[r2SCAN] Pd3Rb2Te4 (Fddd): formation energy = -0.7 eV/atom